Simulation summary

the reaction MoO2I2* → MoO2I* + I* on Mo(110) precovered with 14.3 Zn per nm², 1.12 nm² cell / harmonic transition-state theory on optB88-vdW//rev-vdW-DF2 (remark: the same calculation in rev-vdW-DF2 missed its lab check on clean surfaces' barriers; may be too fast, as any rise to the separated fragments isn't counted) / log10 of the reactive uptake coefficient per gas-surface collision at T = 300 °C 0.0
the reaction Ir(MeCp)(chd)* → Ir(MeCp)* + chd* on Ir(211) precovered with 1.6 (MeCp) per nm², 1.82 nm² cell, chd: 1,3-cyclohexadiene / harmonic transition-state theory on RPBE//rev-vdW-DF2 (remark: may be too fast, as any rise to the separated fragments isn't counted) / base-10 logarithm of the reaction probability per incident gas molecule at 300 °C, if not blocked by the layer -25.5
CH3OH(ads) → CH2OH(ads) + H(ads) on Rh(211) at a CH2CHCH2 precoverage of 2.8 nm⁻², in-plane cell area 1.07 nm² / harmonic transition-state theory on rev-vdW-DF2 (remark: this method missed its lab check on clean surfaces' barriers; any barrier to entering the layer is left out) / base-10 logarithm of the reaction probability per incident gas molecule at 300 °C, if not blocked by the layer -4.2
bond cleavage in CH3CH2I* yielding C2H5* and I* on the (0001) facet of Ru after preadsorption of 1.9 C5H4Et per nm², in-plane cell area 1.59 nm² / harmonic transition-state theory on r²SCAN+rVV10//rev-vdW-DF2 (remark: the same calculation in rev-vdW-DF2 missed its lab check on clean surfaces' barriers; any barrier to entering the layer is left out; further bonds break past the saddle) / base-10 logarithm of the reaction probability per incident gas molecule at 300 °C, if not blocked by the layer 0.0
the reaction SiH4* → SiH3* + H* on Si-terminated tetragonal MoSi2(112) precovered with 6.5 Br per nm², 1.24 nm² cell / harmonic transition-state theory on RPBE//rev-vdW-DF2 (remark: the layer has a lower arrangement that the search missed; the surface itself rearranges; the layer rearranges into a higher form than its reference, and a lower one may exist) / base-10 logarithm of the reaction probability per incident gas molecule at 300 °C, if not blocked by the layer -15.4
Si2H6* → 2SiH3* step on Si-terminated NbSi2(10-12) + 5.2 I/nm², in-plane cell area 1.53 nm² / harmonic transition-state theory on optB88-vdW//rev-vdW-DF2 (remark: the same calculation in rev-vdW-DF2 missed its lab check on clean surfaces' barriers; the layer rearranges into a higher form than its reference, and a lower one may exist; any barrier to entering the layer is left out; no saddle, and the path may rise further) / base-10 logarithm of the reaction probability per incident gas molecule at 300 °C, if not blocked by the layer -14.9
the reaction TiCpCl3* → TiCl3* + (Cp)* on Al-terminated Al3Ti(110) precovered with 2.9 CH3CH(CH2)CH3 per nm², 1.4 nm² cell / harmonic transition-state theory on RPBE//rev-vdW-DF2 (remark: the barrier may be too high, as the path starts above the reactants' lowest state; the layer rearranges into a higher form than its reference, and a lower one may exist; the search may have missed a lower arrangement of the layer; may be too fast, as any rise to the separated fragments isn't counted) / base-10 logarithm of the reaction probability per incident gas molecule at 300 °C, if not blocked by the layer -33.4
decomposition of SiH2Cl2* to SiH2Cl* + Cl* over silicon-terminated tetragonal WSi2(112) with preadsorbed tungsten (18.5 atoms/nm²), in-plane cell area 1.24 nm² / harmonic transition-state theory on r²SCAN+rVV10//rev-vdW-DF2 (remark: the same calculation in rev-vdW-DF2 missed its lab check on clean surfaces' barriers; the layer is metastable; only an estimate, as no saddle converged; further bonds break past the saddle) / log10 of the reactive uptake coefficient per gas-surface collision at T = 300 °C 0.0
the reaction SiH3CH3* → CH3* + SiH3* on Si-terminated CoSi2(111) precovered with 9.9 Cl per nm², 1.12 nm² cell / harmonic transition-state theory on optB88-vdW//rev-vdW-DF2 (remark: the same calculation in rev-vdW-DF2 missed its lab check on clean surfaces' barriers; the layer has a lower arrangement that the search missed; the surface itself rearranges; may include a further rebuilding of the surface; no saddle, and the path may rise further) / base-10 logarithm of the reaction probability per incident gas molecule at 300 °C, if not blocked by the layer -27.0
reaction SiCl4* → SiCl3* + Cl* on Ni-terminated δ-Ni2Si(100) (axes b < a < c) precovered with 3.8 SiCl per nm², in-plane cell area 1.05 nm² / harmonic transition-state theory on r²SCAN+rVV10//rev-vdW-DF2 (remark: the same calculation in rev-vdW-DF2 missed its lab check on clean surfaces' barriers; any barrier to entering the layer is left out; the saddle is mainly another motion than the bond's breaking) / base-10 logarithm of the reaction probability per incident gas molecule at 300 °C, if not blocked by the layer 0.0
reaction Ni(tmeda)Cl2* → Ni(tmeda)Cl* + Cl* on Al/Ni-terminated NiAl(110) precovered with 5.5 C2H5 per nm², 1.64 nm² cell, tmeda: tetramethylethylenediamine / harmonic transition-state theory on r²SCAN+rVV10//rev-vdW-DF2 (remark: the same calculation in rev-vdW-DF2 missed its lab check on clean surfaces' barriers; the layer has a lower arrangement that the search missed; the saddle has no imaginary mode on a rigid slab; the layer rearranges into a higher form than its reference, and a lower one may exist; the search may have missed a lower arrangement of the layer; any barrier to entering the layer is left out; may be too fast, as any rise to the separated fragments isn't counted; may be bound too weakly, as this method favours another spin) / base-10 logarithm of the reaction probability per incident gas molecule at 300 °C, if not blocked by the layer -3.1
the reaction SiH3CH3* → CH3* + SiH3* on Si-terminated TaSi2(10-12) precovered with 7.9 CH3O per nm², 1.53 nm² cell / harmonic transition-state theory on rev-vdW-DF2 (remark: this method missed its lab check on clean surfaces' barriers; the layer has a lower arrangement that the search missed; the barrier may be too high, as the path starts above the reactants' lowest state; the surface itself rearranges; counts from the reactant's rearranged layer; the top may be too high, as its layer is in a higher form than the reactant's; the search may have missed a lower arrangement of the layer; may include a further rebuilding of the surface) / base-10 logarithm of the reaction probability per incident gas molecule at 300 °C, if not blocked by the layer -34.4